MgFe3O6 (R3, rhombohedral) by r2SCAN+U => density 4.74 g/cm³, energy above competing phases 68 meV/atom, states at Fermi level 0.36 per eV per atom
RbCuGeS3 (P2221, orthorhombic) by HSE06 => calculated least direct gap 2.23 eV
Sc2NiRh (Fm-3m), (111) surface, no spin by r2SCAN => work function 3.38 eV
Ta3VRe2Al2 (C2, monoclinic) by r2SCAN => magnetic moment 0.00 μB per atom
PdSe2I6 (P-1, triclinic) by HSE06 => calculated band gap 1.39 eV
KNi5SiAs2 (P4/mmm, tetragonal) by r2SCAN => shear modulus 39.3 GPa, Young's modulus 100 GPa
Sc3SbSe6 (C2/m) by r2SCAN+rVV10 => density 4.77 g/cm³, energy above competing phases 51 meV/atom, cohesive energy 4.67 eV/atom
SrBe5N4 (I-4) by r2SCAN => magnetic moment 0.00 μB per atom